Within DFT-r2SCAN, CaLu2O4 [Cmcm, orthorhombic] is found to have an electron Fröhlich parameter αe of 2.75, an electron polaron binding energy of 175 meV, a m*_pol (electron) of 1.3 mₑ, a Fröhlich polaron coupling constant for holes of 4.66, a hole-polaron binding energy Eb of 323 meV and an average ħω_LO of 62 meV. The gallium 2p3/2 core state in Ga8SbAs7 [F-43m, cubic] was studied in DFT-HSE06, where its EB referred to the valence-band maximum (VBM) equals 1113.81 eV. Within DFT-r2SCAN, Ag3PdF7 [Cm, monoclinic] is found to have a largest electro-optic tensor element rij of 11.7 pm/V, a (n³r)_max of 133 pm/V and a largest n³r divided by the dielectric constant along the field of 15.0 pm/V. P-type conduction in PdF2-type MgF2 was studied in r2SCAN with spin–orbit coupling (remark: The holes are so heavy that they may hop rather than move in bands, which the calculation assumes), where its S at carrier concentration 1e+18 cm⁻³ and T = 600 K equals 902 μV/K, its S at carrier concentration 1e+19 cm⁻³ and T = 600 K equals 703 μV/K, its S at carrier concentration 1e+20 cm⁻³ and T = 600 K equals 505 μV/K and its S at carrier concentration 1e+21 cm⁻³ and T = 600 K equals 308 μV/K.